Computed values

[HISS] SiO2 on Si0.75Ge0.25(001) coherently strained to Si, Si dangling bond (backed by two Si and one Ge, a model of the Pb1 centre) with As in place of the Si near the interface, z = 1.0 Å into Si0.75Ge0.25, with z = 0 at interface 1 (remark: one site in one model; shallow levels aren't counted): sole stable charge state within the Si0.75Ge0.25 band gap = 0.00 e